Computed values

rhombohedral ordered Sr$_{0.5}$Ca$_{0.5}$Br (R$\bar{3}$m) | BLYP (remark: doubtful: it relaxed to a cell whose proportions differ from the given one's by over 8%) | lowest ω$_{opt}$(Γ) (< 0 if imaginary) 13.85 cm⁻¹
trigonal EuMn$_{2}$P$_{2}$ (P$\bar{3}$m1) | PET-OMat-S (machine-learned potential) | lowest ω$_{opt}$(Γ) (< 0 if imaginary) 127.9 cm⁻¹
Ca2Al2O5 (Ima2) | r²SCAN+D3(BJ) | lowest ω$_{opt}$(Γ) (< 0 if imaginary) 165.2 cm⁻¹ | mean clamped-ion dielectric constant 3.211 | long-wavelength refractive index n$_{∞}$ averaged over polarisation directions 1.792
rhombohedral CdCN$_{2}$ (R$\bar{3}$m), [0001]–[11$\bar{2}$0] shear strain: +4.5% | PET-OMat-S (machine-learned potential) | lowest ω$_{opt}$(Γ) (< 0 if imaginary) 165.3 cm⁻¹
NaCeS2 (R-3m), on the lattice of NaCeSe2 | DFT (LDA) | lowest ω$_{opt}$(Γ) (< 0 if imaginary) 85.04 cm⁻¹
tetragonal HfZrGa (P4/nmm) | MACE-MPA-0 (machine-learned potential) | lowest ω$_{opt}$(Γ) (< 0 if imaginary) 51.52 cm⁻¹
tetragonal ordered Mg$_{0.4}$Cd$_{0.6}$Te (I$\bar{4}$m2), under uniaxial strain of +1.6% in the [100] direction | DFT-r2SCAN | lowest ω$_{opt}$(Γ) (< 0 if imaginary) 30.65 cm⁻¹ | mean clamped-ion dielectric constant 6.325 | long-wavelength refractive index n$_{∞}$ averaged over polarisation directions 2.515
rhombohedral BeHgZn3S5 (R3m) | DFT-r2SCAN | lowest ω$_{opt}$(Γ) (< 0 if imaginary) 25.10 cm⁻¹ | mean clamped-ion dielectric constant 5.879 | long-wavelength refractive index n$_{∞}$ averaged over polarisation directions 2.425
Al3NPAs (Imm2), +0.5% uniaxial strain along [010] | DFT-r2SCAN | lowest ω$_{opt}$(Γ) (< 0 if imaginary) 113.0 cm⁻¹ | mean κ$_{lat}$ (T = 300 K) 24.76 W/(m K) | average lattice thermal conductivity of the isotopically pure crystal at 300 K 24.76 W/(m K)
TaAlAg4 (F-43m) | MACE-MPA-0 (machine-learned potential) | lowest ω$_{opt}$(Γ) (< 0 if imaginary) -72.02 cm⁻¹
tetragonal Sr$_{2}$NiO$_{2}$F$_{2}$ (I4/mmm) | WC | lowest ω$_{opt}$(Γ) (< 0 if imaginary) 126.7 cm⁻¹
monoclinic ordered Hf$_{0.75}$Zr$_{0.25}$S$_{2}$ (P2/m) | DFT-r2SCAN | lowest ω$_{opt}$(Γ) (< 0 if imaginary) 54.95 cm⁻¹ | mean κ$_{lat}$ (T = 300 K) 3.666 W/(m K) | average lattice thermal conductivity of the isotopically pure crystal at 300 K 3.681 W/(m K)
hexagonal In$_{3}$AsO$_{4}$ (P6$_{3}$) | DFT-r2SCAN | lowest ω$_{opt}$(Γ) (< 0 if imaginary) 40.08 cm⁻¹ | mean clamped-ion dielectric constant 6.311 | long-wavelength refractive index n$_{∞}$ averaged over polarisation directions 2.512
tetragonal YAu$_{2}$Mg$_{2}$ (I4/mmm) | DFT-HSE06 | lowest ω$_{opt}$(Γ) (< 0 if imaginary) 67.25 cm⁻¹
tetragonal HfTiN (P4/nmm) | PET-MAD-S 1.6 (machine-learned potential) | lowest ω$_{opt}$(Γ) (< 0 if imaginary) 116.1 cm⁻¹
orthorhombic MoPt$_{5}$ (Cmmm) | PET-OMat-S (machine-learned potential) | lowest ω$_{opt}$(Γ) (< 0 if imaginary) 89.57 cm⁻¹